PET-MAD-S 1.6 (machine-learned potential) run on tetragonal La2BiAs in No. 123 finished: volume = 33 Å³ per atom
DFT-HSE06 run on CsCd4Bi3 in P4/mmm, -1.2% uniaxial strain along [110] finished: density of states within about 0.2 eV of the Fermi level = 0.080 states/eV per atom
DFT (LDA) run on trigonal Cr2AsTe6 in No. 162, in the unit cell of Cr2SbTe6 finished: density of states within about 0.2 eV of the Fermi level = 0.541 states/eV per atom, spin polarisation near the Fermi level = -4.16 %, largest spin moment on one atom = 2.304 μB
DFT-PBEsol run on trigonal Zr2Ni4GaSb in No. 164, +1% strain applied along the [1-100] axis finished: volume = 15 Å³ per atom
DFT-r2SCAN run on orthorhombic MnSn6 in No. 63, under 2 GPa finished: volume = 25 Å³ per atom
DFT-HSE06 run on AlS in Pnnm finished: mean electron effective mass = 0.92 electron masses
PBEsol+D3 run on GeBiSe3 in R-3, on the lattice of SiBiSe3 finished: computed band gap = 0.5 eV
BLYP run on hexagonal YPd2Al in No. 194 finished: volume = 20 Å³ per atom